At the r²SCAN+D3(BJ) level, As substituting for Sn in kesterite Cu2ZnSnSe4 (I-4) (1 in 5) (remark: doubtful: the moment doesn't fit the electron count, so bands are partly filled on this k-mesh) shows a net magnetic moment of the simulation cell (spin only) of 0.853 μB and a highest spin moment of any atom of 0.086 μB.
At the optB86b-vdW level, orthorhombic GaAuSe2(100) surface (Pna21) (thickness t = 10.1 Å) (remark: doubtful: it includes the strain energy of another functional's geometry) shows a surface energy σ of 0.38 J m⁻².